Simulation summary

r2SCAN run on perovskite CaNiH3 finished: calculated density = 3.94 g/cm³, formation energy with respect to competing phases = -22 meV atom⁻¹, atomization energy per atom = 3.27 eV atom⁻¹, electronic DOS g(EF) = 0.16 per eV per atom
r2SCAN run on SrCdAlF7 (Cmce) finished: calculated density = 4.77 g/cm³, formation energy with respect to competing phases = 9 meV atom⁻¹, atomization energy per atom = 4.84 eV atom⁻¹
r2SCAN run on Tl5Si2 (P-3m1, No. 164) finished: calculated density = 9.15 g/cm³, formation energy with respect to competing phases = 46 meV atom⁻¹, atomization energy per atom = 2.78 eV atom⁻¹, electronic DOS g(EF) = 0.41 per eV per atom
r2SCAN+U run on ZrVO3 (Pna21, No. 33) finished: calculated density = 5.58 g/cm³, formation energy with respect to competing phases = 68 meV atom⁻¹